Simulation summary

According to PBEsol on HSE06 geometries, a complex of Zr-site Ta and an interstitial H atom in monoclinic ZrO2 (P21/c, #14) (charge -1, spin 1/2, about C1 symmetry, nucleus: O with 3 Zr at 2.09 to 2.25 Å, 1 H at 2.17 Å and 1 Ta at 2.17 Å, 2.17 Å from the atom with the most spin) has an a_iso(¹⁷O) of 2.51 MHz, a ¹⁷O dipolar hyperfine coupling T (A∥ = a_iso + 2T) of -2.74 MHz, a ¹⁷O quadrupolar coupling constant C_Q of -1.52 MHz and a spin-up minus spin-down electron count in the atom's Voronoi cell of 0.029 electrons.
According to r²SCAN, an extra W atom in organosilicate glass (SiCOH), CH2 bridge fraction 25% (lowest-energy site per supercell, averaged over supercells) (remark: not checked against measurements; the glass is a bond-switching model; inside a band) has a (+3/+2) triple donor level above the valence band of -0.58 eV.
At the transition-state theory on r2SCAN+rVV10 with RPBE's prefactor level, a single Ir adatom on Ni(111) under 1.5% of biaxial tension (remark: not checked against measurements) shows a surface-diffusion hop rate per path, lowest-barrier direction, 25 °C of 9.1e+10 s⁻¹.
According to PBE0-D3(BJ)/SMD//B3LYP-D4, the aqueous cleavage of the Si-O bond of SiF3-OB(OH)2 (a cluster model of borosilicate glass) by acid hydrolysis with H3O⁺ (3 further explicit waters, etchant at 1 mol/L, associative path) (remark: this method missed its lab check; probably too high, as the hydronium must stay beside the bond) has a Gibbs free energy of the reactant complex relative to the separated reactants at 25 °C of 40.9 kJ mol⁻¹, a Gibbs energy ΔG of transition state 2 (transfer of hydrogen) relative to the infinitely separated reactants at 25 °C of 54.4 kJ mol⁻¹ and a Gibbs energy ΔG at 25 °C of the third intermediate (an adduct) referenced to infinitely separated reactants of 48.7 kJ mol⁻¹.
According to LAK with a full core hole on r2SCAN geometries, an O atom (neighbours Ga at 1.99 Å (which has 5 O), In at 2.10 Å (5 O), In at 2.16 Å (5 O), In at 2.48 Å (6 O)) in amorphous 10:1:1 indium-gallium-zinc oxide (no defects, quench #6, broadening = 1 eV, energy calibrated to expt. ZnO peak) (remark: such values missed their lab check; a learned potential made the glass) has a X-ray absorption onset E_onset at the O K edge (0.25 Mb criterion) of 532.08 eV, a center of mass of the O K-edge XAS spectrum between 528 and 548 eV of 538.20 eV, a X-ray absorption peak energy E_p (O K edge, 1st of 2 peaks) of 534.1 eV and an O K-edge absorption peak energy (2nd of 2 peaks) of 540.4 eV.
According to HSE06 on r2SCAN geometries, an O atom (bonded to 2 In and 1 Ga; 3.47 Å from the defect) at an O vacancy holding one H (charge +1; as H on metal; the missing O was bonded to 1 In, 1 Ga and 1 Zn; nearest metals Ga at 1.7 Å, In at 2.3 Å, Zn at 2.4 Å, In at 3.3 Å and Zn at 3.3 Å) in amorphous 2:1:2 indium-gallium-zinc oxide (remark: such values missed their lab check; a learned potential made the glass) has a C_Q (e²qQ/h) of ¹⁷O of 4.92 MHz.
At the r2SCAN ΔSCF on r2SCAN+rVV10 geometries level, a Cl atom (bonded to 3 Ru of the surface; one of 2 alike) of reacted SiMeCl3 (split into CH3ClSi (on O and Ru) and 2 × Cl (on Ru)) on (2×2)-O_hcp/Ru(0001) at θ_O = 0.25 (adsorbed at an areal density of 0.99/nm²) (remark: not checked against measurements; other products may be lower) shows a core-level Cl 2p3/2 binding-energy shift (relative to Cl bonded to Si in gaseous SiMeCl3, after adding the adsorbate-free surface's work function) of -2.60 eV, an initial-state part of the Cl 2p3/2 shift (relative to Cl bonded to Si in gaseous SiMeCl3, after adding the adsorbate-free surface's work function) of 0.87 eV and a final-state (screening) part of the Cl 2p3/2 shift (relative to Cl bonded to Si in gaseous SiMeCl3, after adding the adsorbate-free surface's work function) of -3.47 eV.
According to non-spin-polarized r2SCAN+rVV10//rev-vdW-DF2, the reaction Pt(MeCp)(CH3)2* → Pt(CH3)2* + (MeCp)* on PtSi(011) (remark: the same calculation in rev-vdW-DF2 missed its lab check; these minima needn't be the lowest) has an E_TS − E_min, with min the local minimum just before the transition state of 0.351 eV and a reverse barrier from the local minimum just after the transition state of 0.283 eV.